DFT results

Sc₃RhIn₃Sn₂ in P6̄2m, no. 189 by r2SCAN (remark: metallic, and in good metals electrons carry most of the heat) -> bulk over shear modulus 1.85, longitudinal sound speed 4.52 km/s, transverse sound speed 2.53 km/s, mean sound speed 2.82 km/s, Debye temperature 300 K, minimum lattice thermal conductivity 0.68 W/(m K)
Sr5Ta4O15 in P-3c1 by r²SCAN shifted to the HSE06 gap -> onset of direct absorption at 1 per μm 5.14 eV, computed onset above band gap 0.21 eV, onset of direct absorption at 10 per μm 5.53 eV, direct absorption at 589 nm 0.00 per μm, efficiency of an ideal solar cell 0.5 μm thick by direct absorption 0.0 %
Ca₃Y₃MgTe₈ in R3̄m, no. 166 by r²SCAN+rVV10 -> mean Bader charge (Ca) 1.45 e, mean Bader charge (Y) 1.82 e, mean Bader charge (Mg) 1.65 e, mean Bader charge (Te) -1.43 e
Sc₃WB₇ in Cmcm, no. 63 by r2SCAN -> computed band gap 0.0 eV
Cu₂SiTe₄ in I4̄2m, no. 121 by r²SCAN+rVV10 -> field gradient Vzz (Cu) 0.05 ×10²¹ V/m², field gradient's asymmetry (Cu) 0.00, quadrupole coupling size (Cu) 0.252 MHz, highest NQR line (Cu) 0.126 MHz, field gradient Vzz (Si) 0.07 ×10²¹ V/m², field gradient's asymmetry (Si) 0.00
YSc₃Ni₂ in Pmc2₁, no. 26 by r2SCAN -> plasma frequency 2.51 eV, rms Fermi velocity 2.39 ×10⁵ m/s, resistivity times mean free path 19.8 ×10⁻¹⁶ Ω m², lowest plasma frequency 1.83 eV, highest plasma frequency 2.86 eV, resistivity times mean free path along best axis 14.4 ×10⁻¹⁶ Ω m²
K₃YSb₂Te₆ in C2/m, no. 12 by r²SCAN+rVV10 -> electrons per atom (filled shells, K 3p) 6.0, band centre from the valence band top (filled shells, K 3p) -13.96 eV, electrons per atom (filled shells, Y 4d) 1.8, electrons per atom (filled shells, Sb 5s) 2.0, band centre from the valence band top (filled shells, Sb 5s) -8.26 eV, electrons per atom (filled shells, Sb 5p) 2.6
Cd2P6O17 in P21/c by r2SCAN -> electron density of states mass 0.55 m_e, effective density of conduction states at 300 K 1e+19 per cm³, distance to the next conduction band 0.23 eV, hole mass 5.8 m_e, hole density of states mass 7.6 m_e, effective density of valence states at 300 K 5.2e+20 per cm³